1. RbAu2PSe4 (010) surface (space group I222, #23), 16.0 Å thick: r²SCAN electron affinity 3.59 eV
2. Co2Ge3O8 (100) surface (space group C2/m, #12), 14.3 Å thick: r²SCAN+rVV10 electron affinity 3.97 eV
3. PbCdSn2Te4 (010) surface (space group C2/m, #12), 8.8 Å thick: r²SCAN+rVV10 electron affinity 4.14 eV
4. 3R-ScAgO2 (11-20) surface, 6.4 Å thick: MGGAC electron affinity 2.42 eV
5. SbTeCl, two-dimensional (2D) nanosheet: LDA (remark: doubtful) electron affinity 4.35 eV
6. ordered Cd0.75Hg0.25Te (11-20) surface (space group P3m1, #156), 4.6 Å thick: r²SCAN electron affinity 3.28 eV
7. Cu2MoSe4 (space group I-42m, #121), two-dimensional (2D) nanosheet, number of layers: 1: optB86b-vdW electron affinity 4.40 eV
8. ordered Ga0.75Al0.25P0.25Sb0.75 (11-20) surface (space group P3m1, #156), 4.2 Å thick: PBEsol electron affinity 3.83 eV
9. YZnPS, Se_S in a sheet, 1 out of 8: r²SCAN+D3(BJ)-ATM electron affinity 5.09 eV
10. Hf5S8Se2 (space group C2/m), sheet, 1 layer: mTASK electron affinity 4.47 eV
11. NaCaCoH6 (space group F-43m), (110) surface, 7.3 Å film: r²SCAN electron affinity 2.57 eV
12. NaLuSe2 (11-20) surface (space group R-3m, #166), 4.0 Å thick: r²SCAN electron affinity 2.76 eV